Computed values

crystal & space group & case & functional & remark & result \\
\hline
Cs$_{16}$CaHg$_{7}$I$_{8}$Br$_{24}$ & Cm, no. 8 & - & HSEsol & - & bandgap calculated with spin–orbit coupling (SOC) 3.42 eV; theoretical density 4.47 g cm⁻³; energy relative to competing phases 21 meV atom⁻¹ \\
Cd$_{4}$Te$_{3}$S & Pmm2, no. 25 & (010) facet & r2SCAN+rVV10 & - & χ (semilocal DFT) 4.44 eV; ionisation energy I at the semilocal level 5.43 eV \\
Ti$_{8}$C$_{2}$N & C2/m, no. 12 & - & DFT-r2SCAN & - & V/N 14 A^3/atom \\
TiNb5C6 & C2/m & (131) surface & DFT-r2SCAN & - & surface energy γ 1.6 J/m^2 \\
In$_{2}$SiTe$_{6}$ & C2/c, no. 15 & - & r2SCAN+rVV10 & - & incompressibility 16 GPa \\
BaZn(SeO$_{3}$)$_{2}$ & P2$_{1}$/c, no. 14 & (010) facet & r2SCAN+rVV10 & - & ionisation energy 6.3 eV \\
NpAl$_{2}$Ge & P4/mmm, no. 123 & (001) facet & DFT-r2SCAN & - & r²SCAN adsorption energy of F -2.274 eV \\
HgZn$_{2}$Se$_{3}$ & Cc, no. 9 & copper atom occupying a mercury lattice site & the study of a defect (r2SCAN+rVV10, against HSE06's band edges, with one trapped carrier's self-interaction removed) & - & defect formation energy (DFE) with E$_{F}$ at the center of the band gap, under defect-favoring growth conditions 0.31 eV; defect formation energy at mid-gap on the lowest-energy site under the most favorable growth conditions 0.31 eV \\
α-TeO$_{2}$ & P4$_{1}$2$_{1}$2, no. 92 & (101) facet & r2SCAN+U+rVV10 & - & ionisation energy 6.4 eV \\
Pu$_{2}$ZnBi$_{4}$ & P$\bar{4}$m2, no. 115 & (001) facet & DFT-r2SCAN & on the Pu side of (001), next to Pu & r²SCAN co-adsorption energy of adjacent H$_{2}$ fragments 0.10 eV \\
Pr$_{2}$ZnBi$_{4}$ & P$\bar{4}$m2, no. 115 & - & DFT-r2SCAN & 4f levels left out & theoretical VBM–CBM gap 0.0 eV \\
Zr$_{8}$ON$_{2}$ & C2/m, no. 12 & - & DFT-r2SCAN & - & net spin moment 0.0 μ_B/atom \\
NbIr & Pmma, no. 51 & (102) facet & DFT-r2SCAN & - & workfunction 4.3 eV \\
Zr$_{2}$TiO$_{6}$ & P2$_{1}$/c, no. 14 & - & DD-RSH-CAM with spin-orbit coupling & - & theoretical E$_{g}$^dir − E$_{g}$ (DD-RSH-CAM) 0.06 eV \\
β-TeO$_{3}$ & - & fluorine atom occupying an oxygen lattice site & a hydrogen-like model (on r2SCAN's band mass) & a hydrogen-like estimate & ionisation energy of the defect's deepest level with respect to the nearer band edge (HSE06) 0.04 eV; dopant donor level below the CBM (HSE06) 0.04 eV \\
tetragonal Ta$_{5}$Si$_{3}$ & - & (411) facet & DFT-r2SCAN & - & workfunction 4.1 eV \\